According to HSEsol, the (010) surface of Na2PtS2 in Immm (9.9 Å film) has a calculated E_gap of 0.8 eV.
At the PBEsol+DMFT level, a cobalt-for-iron substitution in L12 GaFe3 in Pm-3m (1 out of 24) shows a largest persistent d-electron local moment in the paramagnet of 1.708 μB and a largest instantaneous d-shell moment m_inst of 2.280 μB.
At the DFT (PBEsol) level, a neutral vanadium monovacancy in PtVNb6 in I4/mmm (32 atoms/cell) shows an average DOS within approximately ±0.4 eV of the Fermi level of 0.972 states/eV per atom.
At the HSEsol level, the (0 0 1) surface plane of VNbSi in Pnma (7.9 Å thick) (remark: doubtful: the average over energy may be far from the value at the Fermi level itself, and can even change the other way) shows an average DOS within approximately ±0.2 eV of the Fermi level of 0.413 states/eV per atom.
According to MACE-MPA-0 (machine-learned potential), SnZrS2Se2 in C2/m (remark: doubtful: it includes the strain energy of another functional's geometry) has a formation enthalpy of -0.9 eV/atom.
At the DFT (PBEsol) level, a magnesium-for-indium substitution (12-fold site) in In5FeLa in P4/mmm (1 out of 20) (remark: not the ground state) shows an energy of substitution of 0.3 eV.
According to DFT (r2SCAN), K2CuAgHf2S6 in Amm2 (remark: doubtful: the cell and its end members may not have kept one structure) has a KCuHfS3–KAgHfS3 mixing energy (Cmcm endmembers as reference) of 2.849 meV atom⁻¹.
At the PBEsol+U+SOC level, the (0 0 1) surface plane of GaEu in C2/m (5.2 Å thick) shows a total magnetic moment per atom of 3.6 Bohr magnetons per atom.
At the DFT (LDA) level, AlGa3P3Sb in R3m (remark: doubtful: it includes the strain energy of another functional's geometry) shows a formation enthalpy of -0.3 eV/atom.
According to HLE16, SrGe2I5Br in Cm has an electron effective mass of 0.84 m0.
At the optB88-vdW level, the (11-20) surface plane of Pd2HfP2 in P-3m1 (7.8 Å thick) (remark: doubtful: it includes the strain energy of another functional's geometry) shows a surface energy per unit area of 1.3 J m⁻².
At the HSEsol level, the (10-11) surface plane of hcp aluminum (6.5 Å thick) shows a calculated E_gap of 0.0 eV. When bulk Al (phase not stated) is measured, the band gap is 0 eV (a metal, no gap).